Calculated properties

potassium auride in Pm-3m
functional: r²SCAN
reflectivity (450 nm): 36 %
reflectivity (550 nm): 34 %
reflectivity (633 nm): 31 %
reflectivity (650 nm): 30 %